Simulation summary

1. Cs2Mn2Sb2O7 (space group Imm2): PBE+U largest spin moment on one atom 3.930 μB
2. ε-indium sulfide: WC (remark: doubtful: the gap is so narrow that the bands may be crossed or inverted) theoretical band gap 0.12 eV; vs observed: In2S3 (β, I41/amd): band gap 2.0 eV (direct)
3. tetragonal TiHf2C2N (space group I4mm), ε_[110] = -4.5%, uniaxial: DFT-PBEsol lattice constant a 3.107 Å, lattice constant c 13.60 Å, density 11.22 g/cm³, mean distance to the nearest neighbour 2.137 Å, shortest distance from N to its first shell of neighbours 2.137 Å, longest distance from N to its first shell of neighbours 2.352 Å
4. tetragonal BeCd3O4 (space group I-42m): HSE06@PBE theoretical band gap 1.69 eV